When H in an interstitial position next to an O vacancy defect (H_i–Vac_O) in zircon (ZrSiO4) (q = -3, point group C1) is calculated with PBEsol at r²SCAN's lattice, the H–Si bond length at the defect is 1.794 Å.